Computed values

Crystal & Symmetry & Theory & Long-wavelength index of refraction & Optical dielectric constant & Index of refraction at 589 nm & Zero-frequency electronic birefringence Δn(0) & 589 nm birefringence & Abbe no. \\
\hline
CsRb$_{5}$H$_{6}$ & C2/m & r²SCAN+rVV10 shifted to the HSE06 gap & 1.63 & 2.66 & 1.68 & 0.000 & 0.000 & 16 \\
ZnV$_{2}$O$_{4}$ & Cm & r²SCAN+U shifted to the HSE06 gap & 2.14 & 4.60 & 2.23 & 0.092 & 0.129 & 13 \\